First-principles data

| crystal | space group | theory | result |
|---|---|---|---|
| orthorhombic O₈V₃W | Cmmm, No. 65 | PET-OMat-S (machine-learned potential) | GH 76.39 GPa; Young's modulus E in the Hill approximation 202.2 GPa; VRH Poisson's ratio 0.323; polycrystalline longitudinal sound velocity 7.084 km/s; isotropic aggregate VS 3.620 km/s; ΘD (elastic) 542.4 K |
| trigonal MgSeTe₂Zn₂ | P3m1, No. 156 | PET-MAD-S 1.6 (machine-learned potential) | GH 21.39 GPa; Young's modulus E in the Hill approximation 55.28 GPa; elastic stiffness c11 75.27 GPa; elastic stiffness c12 28.51 GPa; elastic stiffness c13 25.87 GPa; elastic stiffness c33 89.03 GPa |
| hexagonal MoTe₄W | P6̄m2, No. 187 | rVV10 | GH 27.75 GPa; Young's modulus E in the Hill approximation 67.77 GPa; elastic stiffness c11 117.3 GPa; elastic stiffness c12 28.57 GPa; elastic stiffness c13 14.25 GPa |
| monoclinic yttrium niobate (YNbO₄) | P2₁, No. 4 | MACE-MPA-0 (machine-learned potential) | GH 63.29 GPa; Young's modulus E in the Hill approximation 163.2 GPa |